{"compound": "clean anatase TiO2(101) surface", "system": "Mo atom (bonded to 6 F, and to O of the surface) of intact adsorbed MoF6, coverage 0.86 per nm²", "method": "r²SCAN ΔSCF on r²SCAN+rVV10 geometries", "remark": "not checked against measurements; at best metastable, as a reacted form is lower; less sure for a transition metal in a compound", "Mo 3d5/2 initial-state shift vs. Mo bound to 6 F in MoF6(g) [eV]": -0.81}